Computed values

With PBEsol, we obtain for GaAlBP3 (space group C222_1) (+4.5% shear, axes [010] and [001]) a mean electron effective mass of 0.34 m_e.